Calculated properties

formula & case & functional & remark & result \\
\hline
amorphous SiO$_2$ with 4.1 OH/nm² & band of the umbrella of CH3 bonded to N (mixed with the antisymmetric deformation of CH3 bonded to N; 4 modes per cell) at the reacting site before the step O-H* + O-Hf(NEtMe)3* → (O)2Hf(NEtMe)2* + HNEtMe (earlier: Hf(NEtMe)4 binds at O-H and loses NEtMe as HNEtMe), 1.5 nm² surface cell & r2SCAN+rVV10 & such values missed their lab check in r2SCAN+rVV10; one small patch, and a learned potential made the glass & intensity-weighted band centre (harmonic) 1445 1/cm; harmonic freq. (deuterated, H → D) 1073 1/cm \\
diamond cubic Si & antimony on a lattice site paired with the carbon interstitial, charge -1, Cs symmetry, local vibrational mode: the highest of 3 & HSE06 at r2SCAN's lattice & - & vibrational wavenumber in the harmonic approximation using a cell with 64 sites and a single k point 1057 1/cm \\